Relaxed structures from a DFT study of S on As's site at the As core of the 90° Shockley partial in AlAs (F-43m)

They can include metastable forms and reference structures, such as a clean host or a free molecule. Learned potentials proposed many of the starting structures, and made any amorphous part.

The defect in the dipole's cell (Al288As287S, charge -1), relaxed in r2SCAN:
576
Lattice="19.6482 -19.728 0.0167 22.0094 19.728 -0.0284 0 0 16.0645" pbc="T T T"
As 20.432 -16.856 0.03
Al 22.731 -16.029 0.026
As 15.679 -13.558 0.028
As 22.629 -13.567 0.014
Al 18.004 -12.734 0.023
As 10.991 -10.272 0.031
As 17.976 -10.269 0.014
Al 13.324 -9.428 0.009
Al 20.299 -9.449 0.008
As 20.338 -6.986 0.003
Al 29.497 -6.26 0.001
Al 8.61 -6.128 0.025
Al 15.717 -6.145 0.002
As 8.517 -3.671 0.027
Al 3.808 -2.867 0.024
As 38.138 -0.414 0.038
Al 1.097 0.414 0.036
Al 7.932 0.4 0.046
As 35.472 2.843 0.041
Al 37.792 3.703 0.017
Al 16.691 3.764 -0.008
As 30.668 6.083 0.031
As 16.754 6.208 -0.001
As 23.642 6.17 -0.008
Al 19.05 7.013 -0.007
Al 25.975 6.979 -0.001
Al 32.997 6.963 0.019
As 26.003 9.445 0.001
As 19.062 9.466 0.003
Al 14.447 10.241 0.016
Al 21.364 10.29 -0.003
Al 28.332 10.268 0.015
As 21.315 12.749 0.001
As 28.3 12.736 0.003
Al 16.683 13.554 0.023
Al 23.625 13.568 -0.002
As 23.505 16.026 -0.005
Al 18.834 16.861 0.019
As 36.209 -3.716 0.068
Al 31.771 -2.986 0.091
S 31.686 -0.683 0.095
As 3.435 -0.419 0.086
Al 35.76 0.372 0.139
Al 30.66 3.588 0.074
As 14.408 12.69 0.054
Al 13.979 0.617 0.248
Al 11.655 0.607 1.362
As 12.259 -3.577 1.863
Al 24.406 0.418 1.919
As 10.973 2.934 1.921
As 16.978 -16.841 2.045
Al 19.288 -16.016 2.039
As 19.175 -13.556 2.028
As 26.067 -13.528 1.992
Al 14.485 -12.756 2.038
Al 21.486 -12.737 2.021
As 14.478 -10.273 2.024
As 21.45 -10.277 2.013
As 28.337 -10.277 1.988
Al 30.652 -9.516 1.998
Al 9.83 -9.406 2.042
Al 16.814 -9.443 2.024
Al 23.756 -9.45 2.009
As 30.634 -7.084 1.996
As 16.857 -6.973 2.023
As 23.785 -6.992 2.003
As 9.841 -6.911 2.031
Al 19.195 -6.155 2.013
Al 26.095 -6.186 1.996
Al 12.191 -6.061 1.959
As 5.028 -3.674 2.039
As 19.335 -3.692 2.013
As 26.199 -3.726 1.987
Al 21.677 -2.856 1.994
Al 28.505 -2.909 1.993
Al 14.703 -2.814 1.985
As 28.997 -0.483 1.966
As 22.044 -0.407 1.976
Al 17.55 0.414 2.024
Al 39.317 0.428 2.01
As 4.228 2.868 2.012
As 17.772 2.875 1.999
As 24.71 2.872 1.977
Al 34.231 3.59 2.049
Al 20.075 3.711 1.998
Al 27.085 3.66 1.983
Al 6.491 3.752 1.97
Al 13.238 3.798 1.967
As 27.153 6.135 1.998
As 34.161 6.089 2.022
As 13.297 6.235 1.997
As 20.179 6.172 2.001
Al 29.504 6.934 2.042
Al 8.716 7.01 1.954
Al 15.602 7.002 2.005
Al 22.491 7.002 2
As 15.606 9.448 2.017
As 29.521 9.428 2.022
As 22.521 9.465 2.005
Al 17.899 10.274 2.009
Al 24.84 10.288 2.007
As 17.852 12.729 2.015
As 24.807 12.753 2.008
Al 20.144 13.561 2.009
Al 27.13 13.589 2.012
As 20.023 16.017 2.006
Al 22.313 16.851 2.001
As 21.99 19.306 2.005
Al 32.898 -6.212 2.069
As 32.833 -3.752 2.143
Al 7.354 -2.794 2.068
Al 35.071 -2.812 2.075
As 15.275 -0.419 2.06
As 34.502 -0.421 2.114
Al 4.643 0.42 2.068
As 31.841 2.694 2.081
As 7.024 -0.345 2.187
Al 31.497 0.226 2.247
As 11.797 -0.388 3.678
Al 11.201 -2.76 3.932
Al 27.769 0.384 3.863
Al 35.866 0.407 3.937
As 20.443 -16.852 4.046
Al 22.744 -16.027 4.041
As 15.692 -13.551 4.041
As 22.631 -13.569 4.028
Al 18.014 -12.731 4.035
Al 24.929 -12.745 4.016
As 10.991 -10.28 4.044
As 17.984 -10.269 4.027
As 24.884 -10.293 4.013
Al 27.187 -9.497 4.001
Al 13.316 -9.401 4.023
Al 20.305 -9.45 4.021
As 27.182 -7.058 4.003
As 20.344 -6.989 4.016
As 13.336 -6.91 4
Al 29.496 -6.337 4.007
Al 22.66 -6.158 4.008
Al 15.696 -6.12 4.028
Al 8.682 -6.01 4.041
As 29.493 -3.924 3.981
As 15.803 -3.652 4.035
As 22.791 -3.699 4.001
As 36.256 -3.731 4.028
As 8.713 -3.493 4.047
Al 3.788 -2.876 4.038
Al 25.112 -2.876 3.988
Al 18.187 -2.847 4.016
As 3.444 -0.423 4.032
As 25.444 -0.425 3.957
As 38.218 -0.41 4.015
Al 1.122 0.42 4.023
Al 14.095 0.393 4.035
Al 20.928 0.426 4.01
As 28.235 2.819 4.009
As 14.328 2.867 3.96
As 21.216 2.881 4
As 35.489 2.864 4.048
As 7.568 3.011 4.004
Al 16.625 3.694 3.998
Al 23.549 3.71 3.986
Al 37.806 3.715 4.022
Al 9.869 3.783 3.951
As 9.861 6.23 3.956
As 16.722 6.155 4.008
As 23.654 6.175 4.001
Al 12.158 7.02 4
Al 19.024 6.983 4.006
Al 25.987 6.995 4.001
Al 32.996 6.953 4.028
As 19.048 9.442 4.011
As 12.149 9.458 4.004
As 26.025 9.469 4.01
Al 14.452 10.25 4.019
Al 21.351 10.275 4.013
Al 28.359 10.31 4.019
As 14.422 12.695 4.035
As 21.307 12.735 4.015
As 28.36 12.8 4.013
Al 16.703 13.544 4.021
Al 23.615 13.559 4.014
As 23.491 16.017 4.01
Al 18.871 16.862 4.013
As 18.584 -0.405 4.07
Al 30.664 3.535 4.09
As 30.671 6.046 4.056
Al 31.71 -3.046 4.219
Al 8.046 0.61 4.279
As 31.296 -0.631 4.714
Al 10.369 0.601 5.387
As 28.965 -0.612 5.744
As 10.983 2.935 5.937
As 19.173 -13.559 6.046
As 26.064 -13.527 6.039
Al 14.517 -12.719 6.045
Al 21.485 -12.741 6.038
As 21.447 -10.28 6.031
As 28.339 -10.279 6.01
As 14.493 -10.248 6.029
Al 23.753 -9.455 6.019
Al 30.648 -9.502 6.032
Al 9.83 -9.406 6.047
Al 16.827 -9.436 6.033
As 30.643 -7.065 6.034
As 16.867 -6.973 6.023
As 23.778 -6.999 6.017
As 9.839 -6.912 6.046
Al 19.202 -6.155 6.022
Al 26.089 -6.206 6.011
Al 12.187 -6.06 6.027
As 26.175 -3.753 6.002
As 5.004 -3.705 6.038
As 19.339 -3.697 6.013
As 12.248 -3.571 6.027
Al 28.49 -3.021 5.973
Al 21.677 -2.86 6.007
Al 35.145 -2.924 6.047
Al 7.318 -2.812 6.039
As 34.901 -0.46 5.988
As 22.045 -0.413 6.009
Al 24.366 0.439 5.969
Al 39.354 0.431 6.011
As 4.218 2.873 6.039
As 17.748 2.873 6.011
As 24.691 2.889 6
Al 13.27 3.728 5.976
Al 20.065 3.701 6.004
Al 27.051 3.699 5.986
Al 6.491 3.751 6.037
As 13.293 6.181 5.993
As 20.173 6.165 6.013
As 27.141 6.163 6.014
As 34.202 6.161 6.04
Al 8.718 7.004 5.976
Al 15.591 6.988 6.013
Al 22.488 6.992 6.009
Al 29.493 6.955 6.036
As 15.599 9.439 6.023
As 29.517 9.443 6.028
As 22.516 9.454 6.018
Al 17.9 10.257 6.018
Al 24.836 10.275 6.018
As 17.86 12.709 6.017
As 24.796 12.737 6.02
Al 20.15 13.557 6.024
Al 27.118 13.566 6.017
As 20.033 16.016 6.02
Al 22.324 16.855 6.023
As 22.042 19.317 6.023
As 16.972 -16.844 6.063
Al 19.287 -16.02 6.056
Al 32.944 -6.289 6.085
Al 14.663 -2.79 6.061
As 6.749 -0.412 6.112
Al 4.475 0.41 6.08
Al 17.383 0.424 6.064
As 31.969 2.807 6.146
Al 34.3 3.693 6.062
As 32.925 -3.856 6.15
As 14.997 -0.345 6.182
Al 32.662 0.43 6.441
As 10.221 -0.406 7.688
Al 27.942 0.417 7.843
Al 10.835 -2.786 7.942
As 25.556 -0.414 7.921
As 22.635 -13.562 8.047
Al 24.924 -12.702 8.033
As 17.978 -10.266 8.046
As 24.897 -10.252 8.029
Al 27.208 -9.459 8.017
Al 13.324 -9.425 8.04
Al 20.301 -9.447 8.039
As 13.365 -6.951 8.014
As 20.339 -6.984 8.034
As 27.227 -7.004 8.02
Al 22.658 -6.157 8.025
Al 29.538 -6.221 8.034
Al 15.715 -6.144 8.034
As 29.607 -3.756 8.02
As 36.277 -3.791 8.042
As 15.85 -3.687 8.026
As 22.792 -3.693 8.016
Al 18.21 -2.863 8.025
Al 25.116 -2.861 7.996
As 18.587 -0.42 8.017
As 38.284 -0.43 8.035
Al 20.907 0.43 7.998
Al 35.978 0.396 7.973
As 7.63 2.875 8.018
As 21.202 2.883 8.016
As 28.252 2.858 7.976
As 14.408 3.016 8.011
Al 23.535 3.715 8.007
Al 37.806 3.712 8.049
Al 9.885 3.763 7.952
Al 16.69 3.767 8.021
As 9.855 6.206 7.979
As 16.752 6.211 8.025
As 23.64 6.174 8.022
Al 12.161 6.979 8.003
Al 19.049 7.013 8.025
Al 25.973 6.985 8.025
Al 32.994 6.972 8.043
As 12.154 9.418 8.009
As 26 9.449 8.032
As 19.059 9.466 8.032
Al 14.456 10.217 8.043
Al 21.363 10.286 8.029
Al 28.332 10.267 8.039
As 21.315 12.745 8.035
As 28.298 12.736 8.032
Al 16.717 13.492 8.033
Al 23.626 13.565 8.032
As 23.508 16.023 8.033
Al 18.885 16.833 8.037
As 20.439 -16.853 8.069
Al 22.736 -16.025 8.061
As 15.683 -13.552 8.059
Al 18.01 -12.731 8.055
As 10.99 -10.265 8.062
Al 8.608 -6.127 8.057
As 8.515 -3.67 8.06
Al 3.811 -2.87 8.061
As 3.45 -0.421 8.13
Al 1.119 0.418 8.09
Al 7.928 0.399 8.081
As 35.485 2.836 8.071
Al 30.65 3.627 8.089
As 30.659 6.111 8.055
As 14.43 12.659 8.08
Al 31.926 -3.026 8.21
Al 13.981 0.616 8.28
As 32.489 -0.623 8.727
Al 11.656 0.604 9.394
As 12.259 -3.575 9.895
As 34.754 -0.611 9.853
As 28.808 -0.475 9.906
Al 24.378 0.429 9.942
As 26.065 -13.53 10.025
As 21.449 -10.277 10.045
As 28.334 -10.284 10.021
Al 30.649 -9.533 10.028
Al 23.756 -9.45 10.039
As 30.637 -7.102 10.027
As 23.783 -6.992 10.031
Al 19.191 -6.157 10.043
Al 26.093 -6.187 10.022
Al 12.191 -6.06 9.991
As 19.328 -3.693 10.043
As 26.187 -3.724 10.007
Al 21.668 -2.856 10.02
Al 28.494 -2.937 10.008
Al 14.704 -2.813 10.018
As 22.025 -0.406 10.003
As 4.228 2.866 10.049
As 10.974 2.93 9.953
As 17.773 2.878 10.031
As 24.701 2.879 10.007
Al 6.491 3.75 10.003
Al 20.076 3.713 10.032
Al 27.07 3.675 10.011
Al 13.239 3.795 9.999
As 27.147 6.146 10.03
As 34.15 6.083 10.047
As 13.298 6.23 10.03
As 20.178 6.175 10.036
Al 8.714 7.004 9.986
Al 15.604 6.993 10.038
Al 22.491 7.001 10.035
As 22.518 9.464 10.042
Al 17.903 10.263 10.047
Al 24.839 10.286 10.043
As 24.804 12.751 10.045
Al 20.149 13.551 10.048
Al 27.129 13.585 10.046
Al 22.318 16.848 10.042
As 16.979 -16.842 10.08
Al 19.292 -16.016 10.076
As 19.174 -13.557 10.062
Al 14.479 -12.761 10.067
Al 21.485 -12.738 10.053
As 14.475 -10.277 10.055
Al 9.83 -9.401 10.074
Al 16.811 -9.446 10.055
As 16.853 -6.976 10.054
As 9.841 -6.907 10.063
Al 32.93 -6.324 10.127
As 5.027 -3.677 10.077
Al 35.146 -3.041 10.064
Al 7.353 -2.796 10.104
As 15.278 -0.418 10.094
Al 4.642 0.419 10.115
Al 17.554 0.416 10.058
Al 39.32 0.432 10.061
As 31.763 2.782 10.148
Al 34.2 3.583 10.065
Al 29.494 6.953 10.071
As 15.608 9.436 10.053
As 29.518 9.441 10.052
As 17.857 12.716 10.058
As 20.029 16.009 10.051
As 21.99 19.304 10.055
As 32.893 -3.894 10.239
As 7.023 -0.347 10.225
Al 31.043 0.412 10.387
As 11.8 -0.388 11.711
Al 27.699 0.403 11.89
Al 24.926 -12.749 12.049
As 24.879 -10.297 12.044
Al 27.182 -9.503 12.032
As 27.172 -7.065 12.031
As 20.337 -6.995 12.045
As 13.337 -6.91 12.032
Al 29.488 -6.354 12.031
Al 22.652 -6.163 12.036
As 29.473 -3.939 11.997
As 22.776 -3.703 12.026
Al 25.093 -2.88 12.01
Al 11.203 -2.76 11.965
Al 18.188 -2.847 12.05
As 25.396 -0.425 11.986
As 38.097 -0.422 12.006
Al 35.718 0.411 12.018
As 28.216 2.829 12.041
As 14.329 2.867 11.993
As 21.217 2.88 12.035
As 7.568 3.008 12.036
Al 16.627 3.693 12.033
Al 23.55 3.707 12.026
Al 37.791 3.696 12.05
Al 9.869 3.779 11.983
As 9.859 6.224 11.988
As 16.723 6.154 12.046
As 23.655 6.173 12.037
Al 12.156 7.011 12.032
Al 19.024 6.985 12.045
Al 25.988 6.991 12.042
As 12.147 9.446 12.037
As 26.025 9.466 12.046
As 28.36 12.8 12.048
As 20.441 -16.855 12.083
Al 22.743 -16.029 12.075
As 15.675 -13.568 12.071
As 22.627 -13.572 12.061
Al 18.002 -12.742 12.067
As 10.991 -10.278 12.075
As 17.976 -10.278 12.058
Al 20.298 -9.456 12.052
Al 13.316 -9.402 12.056
Al 15.696 -6.12 12.061
Al 8.683 -6.011 12.075
As 36.258 -3.759 12.111
As 15.804 -3.653 12.068
As 8.714 -3.494 12.081
Al 3.784 -2.877 12.077
As 3.429 -0.424 12.076
As 18.589 -0.405 12.106
Al 1.101 0.416 12.079
Al 14.097 0.393 12.069
Al 20.934 0.424 12.052
As 35.448 2.857 12.064
As 30.652 6.098 12.103
Al 32.993 6.956 12.061
As 19.045 9.445 12.057
Al 14.458 10.212 12.069
Al 21.35 10.275 12.051
Al 28.357 10.31 12.056
As 14.435 12.646 12.108
As 21.303 12.736 12.059
Al 16.706 13.514 12.075
Al 23.612 13.559 12.052
As 23.486 16.017 12.055
Al 18.861 16.852 12.051
Al 31.688 -3.064 12.212
Al 30.625 3.612 12.154
Al 8.049 0.609 12.313
As 31.15 -0.649 12.636
Al 10.372 0.601 13.42
As 28.885 -0.635 13.752
As 28.333 -10.284 14.041
Al 23.744 -9.464 14.05
As 23.762 -7.009 14.046
Al 26.071 -6.22 14.039
As 26.135 -3.768 14.024
As 19.341 -3.699 14.047
Al 28.446 -3.054 13.991
Al 21.681 -2.863 14.044
Al 24.384 0.431 14.035
As 10.984 2.935 13.97
As 17.75 2.871 14.045
As 24.692 2.882 14.042
Al 13.271 3.728 14.01
Al 20.066 3.699 14.04
Al 27.052 3.682 14.044
As 13.292 6.181 14.028
As 20.174 6.163 14.048
Al 8.715 7 14.008
Al 22.489 6.99 14.045
As 16.951 -16.852 14.091
Al 19.272 -16.031 14.086
As 19.161 -13.568 14.078
As 26.062 -13.53 14.071
Al 14.509 -12.729 14.081
Al 21.475 -12.749 14.07
As 14.489 -10.255 14.061
As 21.437 -10.288 14.063
Al 30.643 -9.51 14.061
Al 9.831 -9.408 14.083
Al 16.823 -9.44 14.066
As 30.625 -7.075 14.064
As 16.866 -6.977 14.055
As 9.841 -6.914 14.079
Al 32.919 -6.285 14.119
Al 19.201 -6.158 14.055
Al 12.189 -6.061 14.06
As 5.006 -3.707 14.071
As 12.25 -3.572 14.06
Al 35.095 -2.915 14.105
Al 7.32 -2.812 14.072
Al 14.665 -2.791 14.095
As 34.792 -0.455 14.084
As 6.751 -0.413 14.144
As 22.056 -0.416 14.053
Al 4.477 0.409 14.112
Al 17.386 0.422 14.099
Al 39.227 0.413 14.061
As 4.219 2.871 14.072
Al 6.491 3.749 14.069
Al 34.271 3.679 14.107
As 34.194 6.149 14.07
As 27.143 6.151 14.056
Al 15.593 6.981 14.055
Al 29.487 6.966 14.096
As 15.603 9.43 14.077
As 29.515 9.45 14.07
As 22.517 9.452 14.054
Al 17.896 10.267 14.066
Al 24.837 10.273 14.054
As 17.849 12.724 14.087
As 24.798 12.735 14.054
Al 20.139 13.568 14.065
Al 27.119 13.565 14.051
As 20.008 16.031 14.072
Al 22.303 16.861 14.061
As 21.956 19.317 14.053
As 32.874 -3.843 14.168
As 14.999 -0.345 14.216
As 31.943 2.795 14.163
Al 32.51 0.381 14.334
As 10.224 -0.407 15.719
Al 27.193 -9.477 16.049
As 13.366 -6.954 16.047
As 29.512 -3.819 16.042
Al 25.124 -2.865 16.043
Al 10.837 -2.787 15.974
As 25.608 -0.426 15.977
Al 20.914 0.425 16.039
Al 28.035 0.361 15.965
As 28.267 2.822 16.022
As 7.632 2.876 16.05
As 14.408 3.017 16.045
Al 23.537 3.71 16.048
Al 9.886 3.766 15.984
As 9.856 6.21 16.011
Al 12.161 6.986 16.036
As 12.152 9.426 16.042
Al 24.917 -12.711 16.065
As 24.884 -10.264 16.061
As 27.193 -7.031 16.05
Al 22.658 -6.159 16.06
As 15.853 -3.688 16.059
As 22.797 -3.696 16.054
Al 18.214 -2.865 16.06
As 18.592 -0.422 16.052
As 21.204 2.879 16.051
